Simulation summary

- HfMg3N6Zr2 (C2/m): r2SCAN mean electron mass 0.39 electron masses